compound; system; functional; remark; result
H-elimination step cyclo[C(CH2CH3)CH2CH2CHCHCH]* → cyclo[C(CH2CH3)CH2CHCHCHCH]* + H* on an Ru(0001) slab; -; RPBE//rev-vdW-DF2; -; "activation energy from the adsorbed reactant 0.21 eV; ETS relative to the gas-phase reactant -0.19 eV"
amorphous WO3 with 4.1 OH per nm² (a model of tungsten's native oxide); reaction HfI4 → HfI3* + I*, 1.46 nm² cell, gas at 10 Pa; transition-state theory on r2SCAN+rVV10; "this method missed its lab check on sticking probabilities; from a constrained structure, not a true saddle; one patch of a glass that a learned potential made; with estimated vibrations"; "log₁₀ of the Arrhenius prefactor for the surface reaction starting from the adsorbed state, in s⁻¹, at 250 °C 12.3; log10 of the surface reaction rate constant relative to the adsorbed state, k in s⁻¹, T = 250 °C 10.7"
wurtzite AlN with 33.3% In on the cation sublattice; (0001) film, εxx = εyy = -1%, single SQS cell (Al32In16N48); DFT-PBEsol; not checked against measurements; piezoelectrically stiffened longitudinal sound velocity along the c axis 8.41 km s⁻¹
reaction NiCp(NO)* → Ni(Cp)* + NO* on Ni/Si-terminated NiSi(111); -; rev-vdW-DF2; this method missed its lab check; "activation energy from the adsorbed reactant 0.27 eV; ETS relative to the gas-phase reactant -2.50 eV"